* amorphous SiO2 with one OH group to six Si (modelled as Si36O75H6), reaction Si-OH + H2S → Si-SH + H2O of one molecule with one Si-OH bond, at one 1.61 Å bond picked for a low transition state, with the attacked Si bonded to 4 O, and the leaving O to 1 H and 1 Si at an angle of 125° to the bond: r²SCAN on r²SCAN+rVV10 geometries (remark: the same calculation in r2SCAN+rVV10 missed its lab check on reaction energies; the glass is a bond-switching model) E_products − E_reactants (free molecule and empty glass as reactants, byproduct removed to the gas phase) 0.98 eV
* InP(110) at zero adsorbate coverage, etch step COF2(g) → COF (on 1 P) + F (on 1 In) (COF2 breaking its C-F bond), cell area 1.47 nm²: HSE06-D3(BJ)//r²SCAN+rVV10 (remark: not checked against measurements) reaction energy relative to the separated reactants -0.91 eV
* the reaction H2* + F* → HF* + H* on Pt(111): RPBE//rev-vdW-DF2 (remark: not checked against measurements) reaction energy with each species adsorbed separately -1.39 eV
* otherwise H-covered 3C-SiC(001)-2×1, reaction SiH3* + H* → SiH2* + H2(g) (elimination from an adsorbed fragment; the group's H leaves with the other site's H) at the two atoms of one dimer (Si-SiH3 and Si-H), 1.52 nm² cell: r²SCAN+rVV10 (remark: not checked against measurements) reaction energy to the separated products at the best site found 1.88 eV
* the reaction SiH3CH3* → SiH2CH3* + H* on Co/Si-terminated CoSi(100) precovered with 8.5 Cl per nm², 1.17 nm² cell: rev-vdW-DF2 (remark: not checked against measurements; the surface itself rearranges; the layer rearranges into a higher form than its reference, and a lower one may exist) reaction energy with each species adsorbed separately 0.25 eV
* SiClN(CH3)2* → N(CH3)2* + SiCl* on Si/Ti-terminated Ti5Si3(0001): r²SCAN+rVV10//rev-vdW-DF2 (remark: not checked against measurements; run without spin, with rev-vdW-DF2's change with spin added; the program warned about an electronic state) reaction energy with each species adsorbed separately 0.25 eV
* monoclinic HfO2(-111) bearing 2.3 terminal OH and 2.3 bridging OH per nm² (hydroxylated), reaction O-H* + O-Mg(C5H5)* → (O)2Mg* + CpH (later ligand exchange; following O-H* + MgCp2 → O-Mg(C5H5)* + CpH; the grafted Mg is bonded to two O and one OH of the surface), simulation cell of area 1.31 nm²: rev-vdW-DF2//r²SCAN+rVV10 (remark: not checked against measurements) reaction energy to the separated products 2.18 eV, reaction energy to the bound products, pre-desorption 1.03 eV, desorption energy of the gaseous byproduct 1.15 eV
* N2H4(ads) → NH2NH(ads) + H(ads) on Mo(110) at a CO precoverage of 12.5 nm⁻², surface cell area 1.12 nm²: RPBE//rev-vdW-DF2 (remark: not checked against measurements) reaction energy with each species adsorbed separately -0.34 eV
* CH3Br* → CH3* + Br* on the Al-terminated D0₂₃ ZrAl3(110) surface: rev-vdW-DF2 (remark: not checked against measurements) reaction energy with each species adsorbed separately -1.99 eV
* surface reaction HCHO_ads → CH2_ads + O_ads on Ir(111) with 2.9 × 10¹⁴ cm⁻² of preadsorbed CH2CHCH2, A = 1.03 nm²: r²SCAN+rVV10//rev-vdW-DF2 (remark: not checked against measurements) reaction energy with each species adsorbed separately -0.33 eV
* F-terminated Si(110) (one F per surface Si atom), etch step H(g) → H (on the site's own Si), with the surface's Si-Si parted (the first reaction of H• near the Si-Si back bond of (*Si)(*SiF)SiF2; once the site has reacted with 1 F2), in-plane cell area of 1.25 nm²: HSE06-D3(BJ)//r²SCAN+rVV10 (remark: not checked against measurements) product energy relative to the separated reactants -1.26 eV
* non-crystalline Si2N2O with functional groups at areal densities of 1.7 nm⁻² (NH2), 3.4 nm⁻² (OH) and 3.4 nm⁻² (NH), etch step (*N)(*O)2SiF + HF(g) + NH3(g) → (*N)(*O)SiF2 + *OH + NH3(g) (HF breaking the Si-O back bond, with NH3 as the proton's relay), initial Si coordination: F 1.59, O 1.62, O 1.62, N 1.70 Å, 1.62 Å bond broken, cell area 1.18 nm²: r²SCAN+rVV10 (remark: not checked against measurements; its edge-sharing tetrahedra may be unusually reactive; one patch of a glass that a learned potential made; one site of one small amorphous model; the surface is metastable, as it has a lower form) ΔE (separated reactants → separated products) -0.48 eV, final-state energy relative to the separated reactants (products still adsorbed) -1.36 eV, desorption energy E_des of the volatile product 0.89 eV
* reaction HfCpCl2* → HfCl2* + (Cp)* on Si-terminated HfSi(210) (axes b < c < a): RPBE//rev-vdW-DF2 (remark: this method puts whole depositions too far uphill) reaction energy with each species adsorbed separately 0.93 eV
* reaction Rh(cod)(Cp)* + O* → Rh(cyclo[CCHCHCHCH])(cod)* + OH* on Rh(100), cod: 1,5-cyclooctadiene: rev-vdW-DF2 (remark: this method puts whole depositions too far uphill; an adsorbate's ring lies on the surface, and has nearly left its metal) reaction energy with each species adsorbed separately -2.29 eV
* the reaction CoH(PF3)* → CoH* + PF3* on Co/Si-terminated CoSi2(110): optB88-vdW//rev-vdW-DF2 (remark: this method puts whole depositions too far uphill) reaction energy with each species adsorbed separately -0.79 eV
* H-terminated Ge(110) (one H per surface Ge atom), etch step F2(g) → 2 F (together on the site's own Ge), with the surface's Ge-Ge and Ge-Ge parted, and Ge-Ge formed (the first reaction of F2 near the Ge-H end group's bond of (*Ge)(*GeH)2GeH), in-plane cell area of 1.36 nm²: rev-vdW-DF2//r²SCAN+rVV10 (remark: not checked against measurements) product energy relative to the separated reactants -5.09 eV
* amorphous Si3N4 surface terminated with 4.3 NH2 and 4.3 NH per nm², etch step (*N)2(*NH)Si(NH2) + HCl(g) → (*N)2SiCl(NH2)···*NH2 (HCl adding across the Si-N back bond (to *NH)), Si site (starting bonds N 1.71, N 1.71, N 1.81, N 1.85 Å), cell area 1.16 nm²: r²SCAN+rVV10 (remark: not checked against measurements; its edge-sharing tetrahedra may be unusually reactive; one patch of a glass that a learned potential made; one site of one small amorphous model; other bonds change too; the surface is metastable, as it has a lower form) product energy relative to the separated reactants -2.39 eV
* GaF3(01-12) at its fivefold site, ligand transfer F* + SiCl4 → Cl* + SiFCl3, which hands Cl to a top Ga atom (originally bonded to 5 F; already with 2 Cl in place of as many F), 2.01 nm² cell: HSE06-D3(BJ)//r²SCAN+rVV10 (remark: not checked against measurements; other bonds change too) E(adsorbed products) − E(separated reactants) -0.90 eV
* surface step Si2H6* + Br* → SiH3SiH2* + HBr* on the Si-terminated Mo3Si(110) surface carrying 7.4 preadsorbed Br per nm², A = 1.35 nm²: RPBE//rev-vdW-DF2 (remark: not checked against measurements; the layer rearranges into a higher form than its reference, and a lower one may exist; an adsorbed state may be short-lived) reaction energy with each species adsorbed separately 0.50 eV
* loss of one H atom from adsorbed CHOH to the surface, forming HCO* and H*, on Si-terminated Mo5Si3(110): rev-vdW-DF2 (remark: not checked against measurements) reaction energy with each species adsorbed separately -0.72 eV
* HfSiO4 (amorphous), reaction Si-O + HBr → Si-Br + H-O of one molecule with one Si-O bond, one bond chosen as representative, 1.62 Å long, coordination 4 O at the attacked Si and 2 Si at the leaving O, angle at that O 138°: rev-vdW-DF2 on r²SCAN+rVV10 geometries (remark: the same calculation in r2SCAN+rVV10 missed its lab check on reaction energies; a learned potential made the glass; other bonds change too; the search is unsure in glasses with a metal) overall reaction energy from the free gas molecule and guest-free glass to the product (negative if downhill) 0.53 eV
* fluorinated rutile GeO2(110), with 5.6 terminal F and 5.6 bridging F per nm², etch step *GeF2 + *O + HF(g) + HF(g) → *GeF2-F + *O-H + HF(g) (HF splitting its H-F bond over GeF2 and O, with a second HF as the proton's relay), at a site with one Ge that starts bonded to O at 1.84, O at 1.84, O at 1.86, O at 1.86, F at 1.92 and F at 1.92 Å, 1.07 nm² cell: r²SCAN+rVV10 (remark: not checked against measurements; other bonds change too; sensitive to the slab's thickness; the product isn't quite the equation's) ΔE (separated reactants → separated products) 1.29 eV, final-state energy relative to the separated reactants (products still adsorbed) 0.87 eV, desorption energy E_des of the volatile product 0.42 eV
* otherwise H-covered Si(001)-2×1, with its top layer of Ge, reaction B(C2H5)2* → BH(C2H5)* + C2H4(g) (β-hydride elimination; the group's β H atom goes to the B atom that bore the alkyl) at the two atoms of one dimer (Ge-B(C2H5)2 and Ge-H), simulation cell of area 2.36 nm²: HSE06-D3(BJ)//r²SCAN+rVV10 (remark: not checked against measurements) reaction energy to the separated products 1.79 eV
* loss of one H atom from adsorbed CH2OH to the surface, forming HCHO* and H*, on Al-terminated Ni2Al3(10-11): optB88-vdW//rev-vdW-DF2 (remark: not checked against measurements) reaction energy with each species adsorbed separately -0.97 eV
* OH-terminated α-cristobalite SiO2(101) with 4.9 OH nm⁻² as single silanols, reaction O-Si(OEt)3* + O → O-Si(OEt)2(OCHMe)* + OH (hydrogen abstraction by a radical; following O-H* + Si(OEt)4 → O-Si(OEt)3* + EtOH; the grafted Si is bonded to one O of the surface), simulation cell of area 1.63 nm²: r²SCAN+rVV10 (remark: not checked against measurements) ΔE_rxn (separated reactants → separated products) -0.38 eV, energy change on going from infinitely separated reactants to surface-bound products, before any desorb -0.58 eV, desorption energy of the gaseous byproduct 0.20 eV
* the reaction SiCl4* → SiCl3* + Cl* on Ni(111): rev-vdW-DF2 (remark: not checked against measurements) reaction energy with each species adsorbed separately -1.59 eV
* reaction H2* → 2 H* on Al-terminated θ-CuAl2(001) precovered with 7.5 I per nm², A = 1.46 nm²: r²SCAN+rVV10//rev-vdW-DF2 (remark: not checked against measurements; the surface itself rearranges; may include a further rebuilding of the surface) reaction energy with each species adsorbed separately 0.08 eV
* reaction Al(CH3CH(CH2)CH3)I* → AlI* + CH3CH(CH2)CH3* on Al/Cu-terminated η2-CuAl(001) (axes b < c < a): rev-vdW-DF2 (remark: this method puts whole depositions too far uphill) reaction energy with each species adsorbed separately -0.17 eV
* pristine bixbyite In2O3(111), etch step *InCl + HCl(g) → *InCl-Cl + H (on 1 O) (HCl splitting its H-Cl bond; once the site has reacted with 1 HCl), in-plane cell area of 1.78 nm²: rev-vdW-DF2//r²SCAN+rVV10 (remark: not checked against measurements; other bonds change too; the product isn't quite the equation's) product energy relative to the separated reactants -1.07 eV
* amorphous ZrO2, reaction Zr-O + HBr → Zr-Br + H-O of one molecule with one Zr-O bond, at one 2.38 Å bond picked as typical, with the attacked Zr bonded to 6 O, and the leaving O to 4 Zr at angles of 86°, 92° and 92° to the bond: r²SCAN+rVV10 (remark: this method missed its lab check on reaction energies; a learned potential made the glass; other bonds change too; the search is unsure in glasses with a metal; the molecule falls apart with no barrier) overall reaction energy from the free gas molecule and guest-free glass to the product (negative if downhill) 1.85 eV
* hydrogenated amorphous silicon carbonitride (SiCN:H) with 21% H (modelled as Si46N32C26H28), reaction Si-H + HBr → Si-Br + H2 of one molecule with one Si-H bond, lowest found in a search over such bonds: PBE0-D3(BJ) on r²SCAN+rVV10 geometries (remark: the same calculation in r2SCAN+rVV10 missed its lab check on reaction energies; the glass is a bond-switching model; this glass's gap and easiest reactions may be those of defects) E_products − E_reactants (free molecule and empty glass as reactants, byproduct removed to the gas phase) -1.25 eV
* the reaction Ti(N(CH3)2)Cl* → TiCl* + N(CH3)2* on Si/Ti-terminated C54-TiSi2(131) (axes a < b < c): optB88-vdW//rev-vdW-DF2 (remark: this method puts whole depositions too far uphill) reaction energy with each species adsorbed separately 1.07 eV